crystal & space group & functional & result \\
\hline
Tl₃Ac₂BiS₆ (thallium actinium bismuth sulfide) & C2/m, #12 & r²SCAN+rVV10 & conduction-band density-of-states effective mass 0.33 m0; effective density of states in the conduction band at 300 K 4.9e+18 cm^-3; ΔE to next CB 0.75 eV; effective mass of a hole (m*h) 0.64 m0; m*_DOS,h 0.63 m0; valence-band effective DOS at 300 K 1.3e+19 cm^-3 \\
ordered Cs₀.₇₅K₀.₂₅Au & Pmmm, #47 & DFT-r2SCAN & conduction-band density-of-states effective mass 0.31 m0; effective density of states in the conduction band at 300 K 4.4e+18 cm^-3; ΔE to next CB 0.45 eV; effective mass of a hole (m*h) 0.22 m0; m*_DOS,h 0.21 m0; valence-band effective DOS at 300 K 2.4e+18 cm^-3 \\
Cs₂LiAlSb₂ (cesium lithium aluminum antimonide) & Ibam, #72 & r²SCAN+rVV10 & conduction-band density-of-states effective mass 0.65 m0; effective density of states in the conduction band at 300 K 1.3e+19 cm^-3; ΔE to next CB 0.55 eV; effective mass of a hole (m*h) 1.3 m0; m*_DOS,h 2.5 m0; valence-band effective DOS at 300 K 1e+20 cm^-3 \\
CsInNbCl₆ (cesium indium niobium chloride) & C2/c, #15 & r²SCAN+rVV10 & conduction-band density-of-states effective mass 6.1 m0; effective density of states in the conduction band at 300 K 3.7e+20 cm^-3; splitting between the lowest CB and the next like-spin CB 0.00 eV; exchange splitting between the conduction band minima of the two spin channels 0.47 eV; effective mass of a hole (m*h) 5.1 m0; m*_DOS,h 4.5 m0 \\
YAc(BO₃)₂ & C2/c, #15 & DFT-r2SCAN & conduction-band density-of-states effective mass 0.49 m0; effective density of states in the conduction band at 300 K 8.6e+18 cm^-3; ΔE to next CB 0.49 eV; effective mass of a hole (m*h) 1.9 m0; m*_DOS,h 2.3 m0; valence-band effective DOS at 300 K 9e+19 cm^-3 \\
CeS2I2 & P-1 & r²SCAN+rVV10 & conduction-band density-of-states effective mass 27 m0; effective density of states in the conduction band at 300 K 3.4e+21 cm^-3; ΔE to next CB 0.09 eV; effective mass of a hole (m*h) 4.2 m0; effective mass of holes within the layers 4.8 m0; m*_DOS,h 5.6 m0 \\
Ni₂Mn₃V(PO₄)₆ & P1, #1 & r²SCAN+U & conduction-band density-of-states effective mass 1.6 m0; effective density of states in the conduction band at 300 K 5.2e+19 cm^-3; splitting between the lowest CB and the next like-spin CB 0.23 eV; exchange splitting between the conduction band minima of the two spin channels 0.47 eV; effective mass of a hole (m*h) 8.6 m0; m*_DOS,h 7.0 m0 \\
Li₄FeIrO₆ (lithium iron iridium oxide) & C2, #5 & r²SCAN+U & conduction-band density-of-states effective mass 9.9 m0; effective density of states in the conduction band at 300 K 7.9e+20 cm^-3; splitting between the lowest CB and the next like-spin CB 0.16 eV; effective mass of a hole (m*h) 5.3 m0; m*_DOS,h 10 m0; valence-band effective DOS at 300 K 8.1e+20 cm^-3 \\
Cs₂KScAt₆ & Fm3̄m, #225 & r²SCAN+rVV10 & conduction-band density-of-states effective mass 7.4 m0; effective density of states in the conduction band at 300 K 5e+20 cm^-3; ΔE to next CB 0.00 eV; effective mass of a hole (m*h) 1.3 m0; m*_DOS,h 4.9 m0; valence-band effective DOS at 300 K 2.7e+20 cm^-3 \\
CsRbGeBr₄ & I4mm, #107 & r²SCAN+rVV10 & conduction-band density-of-states effective mass 0.91 m0; effective density of states in the conduction band at 300 K 2.2e+19 cm^-3; ΔE to next CB 0.00 eV; effective mass of a hole (m*h) 0.16 m0; m*_DOS,h 0.61 m0; valence-band effective DOS at 300 K 1.2e+19 cm^-3 \\
Tl₃OsF₈ (thallium osmium fluoride) & P6₃mc, #186 & DFT-r2SCAN & conduction-band density-of-states effective mass 18 m0; effective density of states in the conduction band at 300 K 1.9e+21 cm^-3; splitting between the lowest CB and the next like-spin CB 0.00 eV; effective mass of a hole (m*h) 3.5 m0; m*_DOS,h 6.2 m0; valence-band effective DOS at 300 K 3.9e+20 cm^-3 \\
C₁₆H₁₂N₂O & P1, #1 & r²SCAN+rVV10 & conduction-band density-of-states effective mass 9.8 m0; effective density of states in the conduction band at 300 K 7.7e+20 cm^-3; ΔE to next CB 0.06 eV; effective mass of a hole (m*h) 33 m0; m*_DOS,h 12 m0; valence-band effective DOS at 300 K 1.1e+21 cm^-3 \\